Calculated properties

We ran DFT (r2SCAN) on ZnGa4Al5 (P2/m) and found that its E_form is 0.08 eV per atom.
We ran DFT (PBEsol) on SrPS4 (P-1) and found that its incompressibility is 23 GPa.
When a Lu_{Y} center in YRhAu2 (P4/mmm) (1 in every 8 substituted) is calculated with hybrid DFT (HSE06), the electronic density of states near the Fermi level (within about 0.4 eV) is 0.146 states/eV per atom.
We ran hybrid DFT (HSE06) on a Sr_{Cs} center in Cs2CaCd2Te4 (P-1) (1 in every 8 substituted) (remark: doubtful) and found that its ΔE_sub is 0.86 eV.
We ran r²SCAN+D3(BJ) on a neutral V_{Br} center in Ag2RhBr6 (P-31m) (supercell of 27 atoms) and found that its average nearest-neighbor outward relaxation at the defect site is 0.072 Å and its maximum host-atom displacement is 0.142 Å.
When Fe3Co2Ga (C2/m) is calculated with hybrid DFT (HSE06), the theoretical Eg is 0.00 eV.
We ran DFT (r2SCAN) on an In_{Ga} center (site 3 of 3) in Ga5AlN5As (P3) (6.67% In doping) and found that its cell length a is 5.759 Å, its unit-cell edge length c is 5.408 Å, its average nearest-neighbor distance at the 4-coordinate dopant site is 2.168 Å and its volume change per atom is 1.675 %.
We ran DFT (r2SCAN) on Mg3IrAu2(110) surface (P4/mmm) (11.0-Å-thick slab) and found that its surface energy γ is 1.29 J/m².
We ran DFT (r2SCAN) on a neutral Ba vacancy (18-fold site) in Ba3Au9Sn2 (C2/m) (28-atom cell) and found that its average nearest-neighbor outward relaxation at the defect site is -0.050 Å and its maximum host-atom displacement is 0.231 Å.
When Sc6WSb2 (P31m) is calculated with optB88-vdW, the theoretical HOMO-LUMO energy gap ΔEHL is 0.000 eV.
When a neutral Na_{i} center in CsNa2P (Pmmn) (supercell of 32 atoms) is calculated with DFT (r2SCAN), the theoretical maximum gap around the Fermi energy is 0.663 eV and the theoretical HOMO-LUMO energy gap ΔEHL is 0.000 eV.
When CaMgAgGa (F-43m) is calculated with DFT (r2SCAN), the E_form is -0.29 eV per atom.